DFT results

When rutile TiO2 ((100) film at +2% biaxial strain, space group Pnn2, the ideal rutile cell's axes) is calculated with PBEsol (remark: not checked against measurements; functionals disagree on how polar it is; undoped rutile TiO2 comes out much too soft), the polar displacement parallel to a averaged over titanium sites is 0.000 angstrom, the average Ti polar off-centering along b is 0.000 angstrom and the average Ti polar off-centering along c is 0.118 angstrom.